First-principles data

[r2SCAN meta-GGA] Sn2CGe (R3m) (remark: doubtful: it includes the strain energy of another functional's geometry): heat of formation = 0.64 eV per atom
[LAK] FeGa3 (P42/mnm), +2.4% biaxial strain in the (001) plane: hole effective mass (harmonic mean over directions) = 0.798 m_e